DFT results

* Cr2InCl6 (P-31m, #162), (11-20)-oriented surface, 9.3 Å thick film: r²SCAN ionization energy 5.69 eV